Computed values

crystal, space group, system, functional, remark, result
an O vacancy holding one H in amorphous Ga-Zn oxide (Ga:Zn = 5:1), -, "mean over 5 sites with 2 Ga + 1 Zn around the site, Fermi level at the conduction band minimum, against ½O2 and ½H2", DFT-HSE06, a learned potential made the glass; not checked against measurements; at some sites another trap is over 1 eV lower, formation energy of the defect in the -1 charge state 4.19 eV
rutile TiO2 codoped with 2 Al_Ti and 1 Mo_Ti per 16 f.u., -, "lowest arrangement found, stress-free, space group Fmm2, the ideal rutile cell's axes a ≤ b, single domain at 0 K and fixed strain", DFT (LDA), the same calculation in r2SCAN+rVV10 missed its lab check; functionals disagree on whether it's polar; undoped rutile TiO2 comes out much too soft, large-signal permittivity along c over ±1 MV/cm 168; field-induced polarization at 1 MV/cm along c (stiffer field polarity) 13.98 μC/cm2; stored energy per unit volume at 1 MV/cm applied along c in the stiffer sense 6.56 J/cm³; dielectric polarization induced by a c-axis bias of 1 MV/cm of the softer polarity 15.66 μC/cm2; c-axis energy storage density (ESD) at 1 MV/cm for the softer polarity 7.57 J/cm³
surface reaction CH3CH(CH3)OH_ads → CH3CH(CH2)OH_ads + H_ads on Mo(110) with 1.8 × 10¹⁴ cm⁻² of preadsorbed CH2CHCHCH2, -, 1.12 nm² cell, r2SCAN+rVV10//rev-vdW-DF2, the same calculation in rev-vdW-DF2 missed its lab check on clean surfaces' barriers; the layer has a lower arrangement that the search missed, "activation energy from the adsorbed reactant 0.63 eV; transition-state energy relative to that on the clean surface, both referenced to the gas phase 0.18 eV"
(101) surface of α-cristobalite SiO2 with a single-silanol density of 4.9 nm⁻², -, "Ru atom (in HORu; bonded to O, and to 3 O of the surface) of the adsorbed product of the step O-Ru(C5H5)* + H2O → O-Ru(OH)* + CpH (earlier: RuCp2 binds at O-H and loses Cp as CpH), coverage 0.61 per nm²", r2SCAN+rVV10, another spin state is lower; the product may have lower forms, d_Ru-O 1.93 Å; shortest Ru–O bond length to the surface 2.00 Å; max. Ru-O bond length (adsorbate-substrate) 2.15 Å; height above the topmost non-hydrogen atom of the adsorbate-free surface -0.1 Å
"atomic N adsorbed on GaAs(100)-(2×2), ending in As dimers with one H each", -, "coverage 0.78 per nm², reacted: NH (with H from the surface, on As and Ga)", rev-vdW-DF2//r2SCAN+rVV10, not checked against measurements; other products may be lower, "reactive chemisorption energy, gas-phase reference (negative = exothermic) -4.76 eV"
glassy Nb2O5, -, "one H2O molecule, at one cell's bottleneck, centred 1.93 Å from the nearest atom of the undisturbed glass, closest contact H to O 1.69 Å", r2SCAN+rVV10, "a learned potential made the glass; for the intact gas, which may also react with the glass", diffusion jump length λ 0.7 Å; maximum net host-atom displacement Δr_max for the jump 0.2 Å; ΔE‡ for that one hop from the shallower to the deeper site (coarser settings) 0.04 eV; ΔE‡ for that one hop from the deeper to the shallower site (coarser settings) 0.05 eV
6-atom Nb cluster on the unpassivated (001) surface of β-Mo2N-type tetragonal W2N, -, "lowest form found, unreacted with the surface", r2SCAN+rVV10, "this method missed its lab check; a larger cell may hold a lower, longer shape; rests on an intact structure that is metastable against reacting with the surface; the program warned about an electronic state; the slab's magnetism may be an artefact; the surface is metastable, as it has a lower form", "single-atom removal energy, referenced to an isolated adatom on the surface 0.87 eV"
beta-Si3N4, P63/m, "Mg on Si's site next to Si on N's site, in its lowest form at each charge", DFT-HSE06, not checked against measurements, "shift of the defect formation energy on -1.5% hydrostatic volume change, q = +1, Fermi level pinned at the valence band maximum 48 meV; shift of the defect formation energy on +1.5% hydrostatic volume change, q = +1, Fermi level pinned at the valence band maximum -69 meV; formation enthalpy change of the defect in charge state +1 with -2% equibiaxial strain in the (001) plane, Fermi energy at the valence-band edge 276 meV; formation enthalpy change of the defect in charge state +1 with +2% equibiaxial strain in the (001) plane, Fermi energy at the valence-band edge -452 meV; formation enthalpy change of the defect in charge state +1 with uniaxial loading along [100] to -1% strain, preferred orientation, Fermi energy at the valence-band edge 0 meV; formation enthalpy change of the defect in charge state +1 with uniaxial loading along [100] to +1% strain, preferred orientation, Fermi energy at the valence-band edge -109 meV"
N on O's site with added H near the interface of amorphous SiO2 on amorphous InGaZnO4 (model 2), -, 1.5 Å into the amorphous InGaZnO4 from interface 1, DFT-r2SCAN, one site in one model; the passivant doesn't stay bonded at the defect; its depth differs with its charge; this method missed its lab check, "O-H bond length, charge state +6 0.972 Å; ωe of the O-H stretch, charge state +6 3671 cm^-1; anharmonic O-H stretch wavenumber, charge state +6 3501 cm^-1; harmonic ν̃(O–D) for defect charge +6 2673 cm^-1; anharmonic O-deuterium stretching vibrational frequency in the +6 charge state 2581 cm^-1"
otherwise adsorbate-free Si(001)-(2×1) slab containing rebonded SB steps, -, "reaction SiH2Cl* → SiHCl* + H* (decomposition of an adsorbed fragment; the group's H moves to a surface Si atom that is two bonds from its site, and its Si atom bonds to a surface Si atom that is bonded to its site) at two neighbouring rebonded atoms at a step's foot (Si-SiH2Cl and Si-Cl), 4.73 nm² cell", RPBE//r2SCAN+rVV10, "r2SCAN+rVV10 missed its lab check on barriers; a bare dimer is flat rather than buckled in some state; its electronic state is in doubt; the steps were kept buckled, though a level form with spins is lower in some methods", "ΔE‡ (largest minimum-to-saddle-point energy rise) 0.67 eV; E_rev‡, largest minimum-to-saddle rise 1.05 eV"
a single Al adatom on bare anatase TiO2(101), -, -, transition-state theory on rev-vdW-DF2 with r2SCAN+rVV10's prefactor, "the same calculation in r2SCAN+rVV10 missed its lab check on barriers; the adatom is metastable, as it's lower once it enters or rearranges the surface; it lies within the top layers, so is no ordinary adatom", adatom hop rate per path along the second-easiest diffusion direction at 25 °C 2.6e-20 s⁻¹; adatom hop rate per path along the second-easiest diffusion direction at 100 °C 1.3e-13 s⁻¹; adatom hop rate per path along the second-easiest diffusion direction at 250 °C 6e-06 s⁻¹; adatom hop rate per path along the second-easiest diffusion direction at 400 °C 0.11 s⁻¹
α-quartz germanium dioxide, -, "aluminum on the germanium site complexed with fluorine on the oxygen site, charge +1, spin 1/2, about C1 symmetry, nucleus: Ge with 4 O at 1.72 to 1.84 Å, 1.84 Å from the atom with the most spin", DD-PBE0 on HSE06 geometries, "HSE06, which gave the structure, may spread the hole too far; the isotropic part lacks core polarization", isotropic hyperfine coupling A_iso of the ⁷³Ge nucleus 12.0 MHz; anisotropic ⁷³Ge hyperfine coupling constant b (A∥ = a + 2b) 0.42 MHz
boundary diffusion of Ta in hcp Ru along the (20-21)[1-210] symmetric tilt boundary, -, -, RPBE, the same calculation in r2SCAN missed its lab check, "E(substitutional Ta) − E(most stable Ta state there) 0.00 eV; energy of substitutional Ta paired with an Ru-site vacancy, relative to the lowest-energy Ta state there 1.29 eV"
wurtzite gallium nitride, -, "arsenic on the nitrogen site complexed with zinc on the gallium site, charge 0, spin 1/2, about Cs symmetry, nucleus: N with 3 Ga at 1.92 to 1.93 Å and 1 Zn at 1.96 Å, 3.25 Å from the atom with the most spin, mean of 2 alike", DFT-HSE06, -, atomic p spin population ρp (PAW sphere) 0.051 electrons
elementary step Al(CH3CH(CH2)CH3)Cl2* ⟶ AlCl2* + CH3CH(CH2)CH3* on Al/Ru-terminated RuAl(110), -, -, RPBE//rev-vdW-DF2, -, activation energy from the adsorbed reactant 0.45 eV; apparent activation energy relative to the gas-phase reactant -0.52 eV
β-gallium oxide, "C2/m, monoclinic", "fluorine on the oxygen site complexed with lithium on the gallium site, charge +2, spin 3/2, on the Ga site with 4 O at a mean 1.84 Å and the O site with 4 Ga at a mean 2.01 Å, about Cs symmetry, nucleus: F with 1 Li at 1.79 Å and 1 Ga at 2.10 Å, part of the defect, 3.24 Å from the atom with the most spin", PBEsol on HSE06 geometries, the ground state is unsure; in a test radical the isotropic part was over 25% off the all-electron value, a_iso(¹⁹F) -4.61 MHz; axial component b of the fluorine-19 hyperfine interaction (A∥ = a_iso + 2b) 1.71 MHz